DFT results

RbCaBr3 (rubidium calcium tribromide) in Pnma by r²SCAN+rVV10 => formation energy per atom -2.21 eV/atom
Ca-Y-Pt compound CaYPt4 in F-43m by r2SCAN => average partial charge on calcium by Bader partitioning 1.39 e, average partial charge on yttrium by Bader partitioning 1.80 e, average partial charge on platinum by Bader partitioning -0.80 e
cerium nickel boride (CeNi5B2) in Immm by r2SCAN => volume 11.2 Å3/atom
ScMgPd4Ga2 in R-3m by r2SCAN => ratio of absorption cross-section to particle volume for a small sphere suspended in water at wavelengths of 400 to 700 nm 23 μm²/μm³, ratio of absorption cross-section to particle volume for a small sphere suspended in water at wavelengths of 700 to 1350 nm 7.0 μm²/μm³